Crystal & Case & Functional & Remark & log10 θ_mol,eq (fractional, non-reactive) at 250 °C \\
\hline
amorphous Si3N4 with 4.3 NH2 and 4.3 NH per nm² & bis(tert-butylimido)bis(dimethylamido)molybdenum adsorbed on a full inhibitor layer of acetylacetone (enol) (bound by Hacac + NH2* → C5H7O2* + NH3; 3.4 per nm²), less one molecule per cell,, 1.16 nm² cell, gas at 10 Pa & transition-state theory on HSE06-D3(BJ)//r2SCAN+rVV10 & not checked against measurements; crowded by its periodic images; one patch of a glass that a learned potential made; the slab has a lower form; with estimated vibrations & -8.1 \\
clean C54-TiSi₂(001) surface & tetraisopropoxohafnium adsorbed, surface cell area 1.57 nm², p = 10 Pa & transition-state theory on optB88-vdW//r2SCAN+rVV10 & not checked against measurements; includes a rearrangement of the surface; the slab has a lower form & 0.0 \\
amorphous SiO2 with 4.1 OH per nm² & bis(ethylcyclopentadienyl)ruthenium adsorbed on a full inhibitor layer of trimethoxy(phenyl)silane (bound by SiPh(OMe)3 + H* → SiC8H11O2* + CH4O; 2.1 per nm²), 1.45 nm² cell, gas at 10 Pa & transition-state theory on HSE06-D3(BJ)//r2SCAN+rVV10 & not checked against measurements; one patch of a glass that a learned potential made; the slab has a lower form; with estimated vibrations & -7.8 \\
clean Cu(111) surface & HfCl4 adsorbed on a full inhibitor layer of 1-octanethiol (bound by OctSH → C8H17S* + ½ H2; 6.1 per nm²), less one molecule per cell,, surface cell area 1.48 nm², p = 10 Pa & transition-state theory on rev-vdW-DF2//r2SCAN+rVV10 & not checked against measurements; with estimated vibrations & -8.6 \\
clean W(110) surface & butanoic acid adsorbed, surface cell area 1.13 nm², p = 10 Pa & transition-state theory on r2SCAN+rVV10 & the adsorbed molecule has a nearly broken bond & 0.0 \\
amorphous HfO₂ surface with an OH density of 6.7 nm⁻² & H2O adsorbed on a full inhibitor layer of chlorotrimethylsilane (bound by SiMe3Cl + H* → SiC3H9* + HCl; 2.5 per nm²), surface cell area 1.19 nm², p = 10 Pa & transition-state theory on HSE06-D3(BJ)//r2SCAN+rVV10 & r2SCAN+rVV10 missed its lab check on layers' densities and losses; one patch of a glass that a learned potential made & -4.3 \\
clean Mo(110) surface & (diisopropylamino)silane adsorbed on a full inhibitor layer of butanethiol (bound by BuSH → C4H9S* + ½ H2; 5.9 per nm²), less one molecule per cell,, surface cell area 1.54 nm², p = 10 Pa & transition-state theory on optB88-vdW//r2SCAN+rVV10 & not checked against measurements; with estimated vibrations & -8.1 \\
clean Ru(0001) surface & trichloro(cyclopentadienyl)hafnium adsorbed on a full inhibitor layer of acetic acid (bound by AcOH → C2H3O2* + ½ H2; 7.6 per nm²), surface cell area 1.57 nm², p = 10 Pa & transition-state theory on rev-vdW-DF2//r2SCAN+rVV10 & not checked against measurements; with estimated vibrations & -11.2 \\
amorphous Al2O3 with 7.2 OH per nm² & H2 adsorbed on a full inhibitor layer of (dimethylamino)trimethylsilane (bound by SiMe3(NMe2) + H* → SiC3H9* + C2H7N; 2.7 per nm²), 1.11 nm² cell, gas at 10 Pa & transition-state theory on ωB97M-V//r2SCAN+rVV10 & r2SCAN+rVV10 missed its lab check on layers' densities and losses; one patch of a glass that a learned potential made; the slab has a lower form & -7.0 \\
Si(110) covered by a monolayer of hydrogen (one atom bound to each uppermost Si) & PCl3 adsorbed, surface cell area 1.25 nm², p = 10 Pa & transition-state theory on HSE06-D3(BJ)//r2SCAN+rVV10 & not checked against measurements & -8.6 \\
hydroxylated ZrO₂(-111) in the monoclinic phase, with 4.5 bridging OH/nm² & bis(ethylcyclopentadienyl)ruthenium adsorbed on a full inhibitor layer of acetylacetone (enol) (bound by Hacac + OH* → C5H7O2* + H2O; 3.0 per nm²), surface cell area 1.33 nm², p = 10 Pa & transition-state theory on r2SCAN+rVV10 & not checked against measurements; with estimated vibrations & -8.4 \\
amorphous TiO2 with 4.1 OH per nm² & tetrakis(dimethylamido)titanium adsorbed, 1.46 nm² cell, gas at 10 Pa & transition-state theory on HSE06-D3(BJ)//r2SCAN+rVV10 & not checked against measurements; one patch of a glass that a learned potential made & -3.5 \\
amorphous Ta₂O₅ surface with an OH density of 4.7 nm⁻² & tricarbonyl(trimethylenemethane)ruthenium adsorbed on a full inhibitor layer of acetylacetone (enol) (bound by Hacac + OH* → C5H7O2* + H2O; 3.1 per nm²), less one molecule per cell,, surface cell area 1.27 nm², p = 10 Pa & transition-state theory on HSE06-D3(BJ)//r2SCAN+rVV10 & not checked against measurements; one patch of a glass that a learned potential made; the slab has a lower form; with estimated vibrations & -5.3 \\